Calculations on the gas-phase protonolysis TS for WF6 + CH3OH → W(CH3O)F5 + HF (singlet pathway) with ωB97X-D3(BJ) yield a length of the breaking W–F bond of 2.25 Å, a breaking-bond W-F MBO of 0.43, a length of the breaking H–O bond of 1.30 Å, a breaking-bond H-O MBO of 0.32, a d(W–O) of the forming bond of 2.00 Å and a MBO(W···O) for the bond being formed of 0.84.
With ωB97X-V, we obtain for an intermediate of the gas-phase ligand exchange WOF4 + BH3 → WH(O)F3 + BH2F (singlet, with both the old and the new bonds) a scissile W–F bond distance of 2.21 Å, a tungsten-fluorine bond order from Mayer analysis for the bond that the reaction breaks of 0.28, a scissile B–H bond distance of 1.41 Å, a boron-hydrogen bond order from Mayer analysis for the bond that the reaction breaks of 0.43, a W-H bond distance (bond that forms during the reaction) of 1.85 Å and a Mayer bond order of the W–H bond formed in the reaction of 0.52.